According to r²SCAN+U, CoFeO(PO4) (Pnma) (at 600 K) has a 3rd-order/2nd-order force ratio in percent for thermal displacements with classical statistics of 20, a 4ph percentage of the scattering rate of heat-carrying modes of 21 and a Wigner coherence term as a percentage of total κL of 35.

According to r2SCAN meta-GGA, tetragonal Li2PdF6 (P42/mnm) has a constant-volume specific heat (Cv, 298 K) of 0.768 J/g·K.

According to r²SCAN + SOC, monoclinic Ba3AsN (C2/m) has an intrinsic σ/τ along the most conductive axis at 600 K of 3.7e-05 ×10¹⁸ per Ω m s, an intrinsic σ/τ along the most conductive axis at 900 K of 0.0035 ×10¹⁸ per Ω m s, an undoped σ/τ along the second-best conducting axis at 600 K of 3.6e-05 ×10¹⁸ per Ω m s, an undoped σ/τ along the second-best conducting axis at 900 K of 0.0035 ×10¹⁸ per Ω m s, a smallest principal value of intrinsic σ/τ at 600 K of 2.2e-05 ×10¹⁸ per Ω m s and a smallest principal value of intrinsic σ/τ at 900 K of 0.0022 ×10¹⁸ per Ω m s.

At the r2SCAN meta-GGA level, tetragonal ordered Ba0.5Sr0.5F2 (I41/amd) shows a vib. free energy (50 K) of 36 meV/atom, a vib. free energy (100 K) of 34 meV/atom, a vib. free energy (200 K) of 18 meV/atom, a vib. free energy (298 K) of -8 meV/atom, a vib. free energy (600 K) of -129 meV/atom and a vib. free energy (1000 K) of -350 meV/atom.

According to r2SCAN meta-GGA, cubic BiNiSe (P213) has a high-frequency edge of the phonon DOS of 198 1/cm, an average phonon wavenumber of 134 1/cm, a first-moment Debye temperature of 258 K, a largest phonon DOS gap of 21 1/cm, a zero-point vibrational energy of 25.0 meV/atom and a constant-volume specific heat (Cv, 298 K) of 0.208 J/g·K.

According to r²SCAN+U and HSE06, triclinic MgSc2VO6 (P1) has a vibrational frequency with the highest IR intensity of 440 1/cm, a maximum IR mode intensity of 1242 km/mol, a summed IR intensity ΣI_IR of 11626 km/mol and a maximum polar LO phonon wavenumber of 811 1/cm.

At the r2SCAN meta-GGA level, orthorhombic In2AlN3 (Cmc21) (at 600 K) shows a 3rd-order/2nd-order force ratio in percent for thermal displacements with classical statistics of 22, a 4ph percentage of the scattering rate of heat-carrying modes of 8 and a Wigner coherence term as a percentage of total κL of 1.

According to r²SCAN + SOC, monoclinic ordered CuIn0.5Al0.5SeS (C2) (remark: The undoped crystal's own electrons and holes change the coefficient by 10 μV/K or more up to 10¹⁸ per cm³ at 900 K, and the second set's often at heavier doping and lower temperature too. Those values hang on the gap, and on giving electrons and holes the same relaxation time. r2SCAN usually makes a gap too narrow. HSE06 gives these bands a gap of 1.71 eV) has an intrinsic σ/τ along the most conductive axis at 600 K of 0.0010 ×10¹⁸ per Ω m s, an intrinsic σ/τ along the most conductive axis at 900 K of 0.038 ×10¹⁸ per Ω m s, an undoped σ/τ along the second-best conducting axis at 600 K of 0.00094 ×10¹⁸ per Ω m s, an undoped σ/τ along the second-best conducting axis at 900 K of 0.035 ×10¹⁸ per Ω m s, a smallest principal value of intrinsic σ/τ at 600 K of 0.00089 ×10¹⁸ per Ω m s and a smallest principal value of intrinsic σ/τ at 900 K of 0.033 ×10¹⁸ per Ω m s.